DFT results

According to r2SCAN, a freestanding 0.84 nm thick membrane with (101̄0) surface orientation, made of hexagonal MoP (P6̄m2, #187) (asymmetric slab of 6 atomic layers, ordered O adlayer (9.7 atoms/nm²) on the P-terminated top surface) (remark: not checked against measurements) has an adsorption energy per O atom relative to ½ O₂ (negative = bound, no ZPE) of -2.09 eV.